First-principles data

[r2SCAN] MgHfNi2Bi2 [I-42d], at 300 kelvin: ω at 50% κ_ph accumulation = 49 cm^-1, ω at 90% κ_ph accumulation = 94 cm^-1
[r2SCAN] Sc2Te [Pnma], at 300 kelvin: ω at 50% κ_ph accumulation = 45 cm^-1, ω at 90% κ_ph accumulation = 97 cm^-1
[r2SCAN+rVV10] Y4OsBr4 [C2/c], at 300 kelvin: ω at 50% κ_ph accumulation = 33 cm^-1, ω at 90% κ_ph accumulation = 105 cm^-1
[r2SCAN+U] Ba2SrFe2O6 [I4/mmm], at 300 K: ω at 50% κ_ph accumulation = 55 cm^-1, ω at 90% κ_ph accumulation = 279 cm^-1
[r2SCAN] BaMg2O3 [Immm], at 300 kelvin: ω at 50% κ_ph accumulation = 84 cm^-1, ω at 90% κ_ph accumulation = 394 cm^-1
[r2SCAN] Ga2SeS2 [Imm2], at 300 kelvin: ω at 50% κ_ph accumulation = 53 cm^-1, ω at 90% κ_ph accumulation = 106 cm^-1
[r2SCAN] Li2Ba2US5 [C2/m], at 600 kelvin: ω at 50% κ_ph accumulation = 40 cm^-1, ω at 90% κ_ph accumulation = 103 cm^-1
[r2SCAN] ZrGa2-type TiAl2, at 300 kelvin: ω at 50% κ_ph accumulation = 176 cm^-1, ω at 90% κ_ph accumulation = 275 cm^-1
[r2SCAN] Er(SeO3)F [P21/c], at 300 K: ω at 50% κ_ph accumulation = 50 cm^-1, ω at 90% κ_ph accumulation = 153 cm^-1
[r2SCAN] ordered Hf0.5Zr0.5O2 [Cmmm], at 300 kelvin: ω at 50% κ_ph accumulation = 84 cm^-1, ω at 90% κ_ph accumulation = 244 cm^-1
[r2SCAN+U] CaMg14CoO16 [P4/mmm], at 300 K: ω at 50% κ_ph accumulation = 89 cm^-1, ω at 90% κ_ph accumulation = 254 cm^-1
[r2SCAN] rock-salt ZnO [Fm-3m], at 300 kelvin: ω at 50% κ_ph accumulation = 74 cm^-1, ω at 90% κ_ph accumulation = 269 cm^-1
[r2SCAN] Th3N4 [R-3m], at 300 kelvin: ω at 50% κ_ph accumulation = 50 cm^-1, ω at 90% κ_ph accumulation = 186 cm^-1
[r2SCAN] ScGeTaO6 [P42nm], at 600 kelvin: ω at 50% κ_ph accumulation = 78 cm^-1, ω at 90% κ_ph accumulation = 263 cm^-1
[r2SCAN+rVV10] SiS2-type BeBr2, at 600 kelvin: ω at 50% κ_ph accumulation = 82 cm^-1, ω at 90% κ_ph accumulation = 438 cm^-1
[r2SCAN+U] Ba4Mn2O7 [Cmce], at 300 kelvin: ω at 50% κ_ph accumulation = 48 cm^-1, ω at 90% κ_ph accumulation = 125 cm^-1
[r2SCAN] Sr5Nb4O15 [P-3c1], at 300 K: ω at 50% κ_ph accumulation = 54 cm^-1, ω at 90% κ_ph accumulation = 221 cm^-1
[r2SCAN] Mn2GaCr3Se8 [R-3m], at 600 K: ω at 50% κ_ph accumulation = 41 cm^-1, ω at 90% κ_ph accumulation = 108 cm^-1
[r2SCAN] monoclinic ZnAs2, at 300 kelvin: ω at 50% κ_ph accumulation = 37 cm^-1, ω at 90% κ_ph accumulation = 80 cm^-1
[r2SCAN+rVV10] Ba3Al2P4 [Pnma], at 300 K: ω at 50% κ_ph accumulation = 34 cm^-1, ω at 90% κ_ph accumulation = 121 cm^-1
[r2SCAN] CeCrS3 [Pnma], at 600 kelvin: ω at 50% κ_ph accumulation = 62 cm^-1, ω at 90% κ_ph accumulation = 176 cm^-1
[r2SCAN] CuAu2PS4 [P1], at 300 kelvin: ω at 50% κ_ph accumulation = 20 cm^-1, ω at 90% κ_ph accumulation = 48 cm^-1
[r2SCAN] Sr3GeO5 [P4/ncc], at 300 kelvin: ω at 50% κ_ph accumulation = 53 cm^-1, ω at 90% κ_ph accumulation = 149 cm^-1
[r2SCAN] Ca5MnP4 [Cm], at 300 kelvin: ω at 50% κ_ph accumulation = 45 cm^-1, ω at 90% κ_ph accumulation = 183 cm^-1